transition-state theory on optB88-vdW//r2SCAN+rVV10 predicts that the reaction Hf(NMe2)4 → HfC8H24N4(H)* (in which the surface's O-H bond parts, with what it took from the surface in brackets; Hf(NMe2)4 = tetrakis(dimethylamido)hafnium) at a full inhibitor layer of butyl(dimethylamino)dimethylsilane (bound by SiMe2(nBu)(NMe2) + H* → SiC6H15* + C2H7N; 2.5 per nm²), less one molecule per cell, on amorphous HfO2 with 6.7 OH per nm² (1.19 nm² cell, gas at 10 Pa) (remark: not checked against measurements; one patch of a glass that a learned potential made; the product can fall back, so it assumes a further step that takes 1 s; with estimated vibrations) has a log10 of the net rate per site in s⁻¹, ignoring competing reactions (150 °C) of -1.2, a log10 of the net rate per site in s⁻¹, ignoring competing reactions (250 °C) of -5.0 and a log10 of the net rate per site in s⁻¹, ignoring competing reactions (350 °C) of -7.5.

r2SCAN+rVV10 gives the reaction [C6H9]* + RuO4 → [C6H9]O2RuO2* at a full inhibitor layer of 1-hexyne (bound by BuCCH → C6H9* + ½ H2; 6.3 per nm²), less one molecule per cell, on bare Ru(0001) surface (1.57 nm² supercell) a reacting C-O distance at the transition state (shorter of two) of 1.36 Å and a reacting C-O distance at the transition state (longer of two) of 1.86 Å.

r2SCAN+rVV10 predicts that the reaction O-H* + Ru(tmm)(CO)3 → O-Ru(CO)3(tmm·H)* (Ru(tmm)(CO)3 = tricarbonyl(trimethylenemethane)ruthenium) at a full inhibitor layer of benzoic acid (bound by PhCOOH + OH* → C7H5O2* + H2O; 3.4 per nm²), less one molecule per cell, on a-SiO2 (4.1 OH/nm²) (1.45 nm² supercell) (remark: one patch of a glass that a learned potential made; the slab has a lower form) has a Bader charge of the reacting O atom at the transition state of -1.52 e, a Bader charge of the reacting H atom at the transition state of 0.25 e, a Bader charge of the reacting Ru atom at the transition state of 0.98 e and a Bader charge of the reacting C atom at the transition state of -0.19 e.

transition-state theory on r2SCAN+rVV10 predicts that the reaction RuCpEt(CO)2 → Ru(C5H5)(CO)2* + Et* (RuCpEt(CO)2 = dicarbonyl(cyclopentadienyl)(ethyl)ruthenium) at a full inhibitor layer of bis(dimethylamino)dimethylsilane (bound by SiMe2(NMe2)2 → SiC4H12N* + C2H6N*; 1.1 per nm²), less one molecule per cell, on clean TiN(100) (1.78 nm² supercell, gas pressure 10 Pa) (remark: not checked against measurements; its electronic state is in doubt; with estimated vibrations) has a Arrhenius activation energy of the reaction from the adsorbed state (250 °C) of 0.81 eV, a log10 of the prefactor of the reaction from the adsorbed state in s⁻¹ (250 °C) of 14.8, a log10 of the rate constant of the reaction from the adsorbed state in s⁻¹ (250 °C) of 7.0, a log10 of the reverse rate constant in s⁻¹ (250 °C) of -1.5 and a log10 of the forward rate per site in s⁻¹, ignoring the reverse reaction (250 °C) of 2.9.

r2SCAN+rVV10 predicts that HfCl4 adsorbed on a full inhibitor layer of butanethiol (bound by BuSH → C4H9S* + ½ H2; 5.3 per nm²), less one molecule per cell, on W(110), with half a layer of O in threefold hollows (2×1) (1.70 nm² cell) (remark: not checked against measurements; the adsorbed precursor has a lower state, perhaps behind a barrier; the reference layer relaxed to a lower form) has a molecular adsorption energy (negative if bound) of -0.51 eV.

transition-state theory on optB88-vdW//r2SCAN+rVV10 gives tricarbonyl(trimethylenemethane)ruthenium adsorbed on a full inhibitor layer of octylphosphonic acid (bound by OctPO3H2 → PC8H18O3* + ½ H2; 5.4 per nm²) on bare Cu(111) (1.48 nm² cell, gas at 10 Pa) (remark: not checked against measurements; with estimated vibrations) a log10 of the equilibrium fractional coverage by the intact molecule, ignoring reactions (250 °C) of -10.2.

transition-state theory on rev-vdW-DF2//r2SCAN+rVV10 predicts that the reaction C4H7O* + H2 → butanal + H* at a full inhibitor layer of butanal (bound by butanal → C4H7O* + ½ H2; 6.1 per nm²) on bare Co(0001) (1.47 nm² cell, gas at 10 Pa) (remark: r2SCAN+rVV10 missed its lab check on layers' densities and losses; a higher saddle may lie on the way; an upper limit; the reference surface relaxed to a lower form; the surface rearranged as it relaxed) has a log10 of the net rate per site in s⁻¹, ignoring competing reactions (150 °C) of 1.1, a log10 of the net rate per site in s⁻¹, ignoring competing reactions (250 °C) of 1.4, a log10 of the net rate per site in s⁻¹, ignoring competing reactions (350 °C) of 1.5 and a log10 of the net rate per site in s⁻¹, ignoring competing reactions (450 °C) of 1.6.

transition-state theory on r2SCAN+rVV10 predicts that HfCl4 adsorbed on a full inhibitor layer of butanethiol (bound by BuSH → C4H9S* + ½ H2; 5.7 per nm²), less one molecule per cell, on bare Ir(111) (1.59 nm² cell) (remark: not checked against measurements; with estimated vibrations) has a Arrhenius activation energy of molecular desorption (250 °C) of 1.00 eV, a log10 of the prefactor of molecular desorption in s⁻¹ (250 °C) of 17.3, a log10 of the rate constant of molecular desorption in s⁻¹ (150 °C) of 5.4, a log10 of the rate constant of molecular desorption in s⁻¹ (250 °C) of 7.7 and a log10 of the rate constant of molecular desorption in s⁻¹ (350 °C) of 9.2.

transition-state theory on optB88-vdW//r2SCAN+rVV10 gives the reaction O-H* + SiHCl3 → O-SiHCl2* + HCl on a-Al2O3 (7.2 OH/nm²) (1.11 nm² supercell, gas pressure 10 Pa) (remark: r2SCAN+rVV10 missed its lab check on sticking probabilities; a lower path may exist; an adduct forms first, over the path's highest saddle; includes a surface proton's move; one patch of a glass that a learned potential made; other bonds change too; the slab has a lower form) a log10 of the net rate per site in s⁻¹, ignoring competing reactions (150 °C) of 4.0, a log10 of the net rate per site in s⁻¹, ignoring competing reactions (250 °C) of 3.4, a log10 of the net rate per site in s⁻¹, ignoring competing reactions (350 °C) of 2.9 and a log10 of the net rate per site in s⁻¹, ignoring competing reactions (450 °C) of 2.5.

transition-state theory on optB88-vdW//r2SCAN+rVV10 gives the reaction N-H* + Ir(acac)3 → N-Ir(acac)2* + Hacac (Ir(acac)3 = tris(acetylacetonato)iridium) on a-Si3N4 with an areal density of 4.3 per nm² for NH2 and 4.3 per nm² for NH (2.33 nm² supercell, gas pressure 10 Pa) (remark: r2SCAN+rVV10 missed its lab check on sticking probabilities; its edge-sharing tetrahedra may be unusually reactive; one patch of a glass that a learned potential made; the slab has a lower form) a log10 of the net rate per site in s⁻¹, ignoring competing reactions (150 °C) of -9.7, a log10 of the net rate per site in s⁻¹, ignoring competing reactions (250 °C) of -8.5, a log10 of the net rate per site in s⁻¹, ignoring competing reactions (350 °C) of -7.6 and a log10 of the net rate per site in s⁻¹, ignoring competing reactions (450 °C) of -7.0.

rev-vdW-DF2//r2SCAN+rVV10 gives the reaction O-[C6H11]* + Ru(EtCp)2 → O-Ru(EtCp)* + [C6H11]EtCp (Ru(EtCp)2 = bis(ethylcyclopentadienyl)ruthenium) at a full inhibitor layer of 3-hexyne (bound by hexyne + H* → C6H11*; 2.7 per nm²), less one molecule per cell, on amorphous WO3 slab with a surface OH density of 4.1 per nm², modeling the native oxide on tungsten (1.46 nm² supercell) (remark: not checked against measurements; from a constrained structure, not a true saddle; one patch of a glass that a learned potential made) a transition-state energy (relative to the separated reactants) of 4.34 eV and an activation barrier (from the adsorbed state) of 5.18 eV.

rev-vdW-DF2//r2SCAN+rVV10 predicts that the reaction O-H* + Hf(NEtMe)4 → O-Hf(NEtMe)3* + HNEtMe (Hf(NEtMe)4 = tetrakis(ethylmethylamido)hafnium) on a-InGaZnO4 (6.9 OH/nm²) (2.33 nm² supercell) (remark: r2SCAN+rVV10 missed its lab check on barriers; one patch of a glass that a learned potential made; other bonds change too; the slab has a lower form) has a transition-state energy (relative to the separated reactants) of -2.18 eV.

r2SCAN+rVV10 predicts that H2O adsorbed on a full inhibitor layer of acetylacetone (enol) (bound by Hacac + OH* → C5H7O2* + H2O; 2.5 per nm²) on disordered RuO2 adlayer on Ru(0001) with surface OH coverage of 3.8 per nm² (model of native RuOx on Ru) (1.57 nm² supercell) (remark: this method missed its lab check on layers' densities and losses; one patch of a glass that a learned potential made) has a molecular adsorption energy (negative if bound) of -1.24 eV.

r2SCAN+rVV10 predicts that the reaction MoO2(acac)2 → MoO2(acac)* + acac* (opening one of the surface's Si-Si bonds; MoO2(acac)2 = bis(acetylacetonato)dioxomolybdenum) on Si(100)-(2×1), with one H on each dimer atom (2.36 nm² cell) (remark: an unconfirmed saddle) has a lower bound on the transition state's imaginary frequency of 71 cm-1.

rev-vdW-DF2//r2SCAN+rVV10 predicts that H2 adsorbed on amorphous Ta2O5 with 4.7 OH per square nanometre, following O-H* + MoOCl4 → O-MoOCl3* + HCl (1.27 nm² supercell) (remark: not checked against measurements; one patch of a glass that a learned potential made; the precursor's own reaction is doubtful; the slab has a lower form) has a molecular adsorption energy (negative if bound) of -0.08 eV.